DFT results

With DFT-PBEsol, we obtain for monoclinic Ag2Se2S (#12) a formation enthalpy of 0.01 eV per atom.
Calculations on Fr2KAlCl6 (Fm-3m) with GAM (remark: doubtful: it includes the strain energy of another functional's geometry) yield a formation enthalpy of -1.69 eV per atom.
With DFT-PBEsol, we obtain for monoclinic Ag2PtRh2Pd (#12) a formation enthalpy of 0.11 eV per atom.
Calculations on monoclinic NbTaLiNaTe4 (#12) with DFT-PBEsol yield a formation enthalpy of -0.61 eV per atom.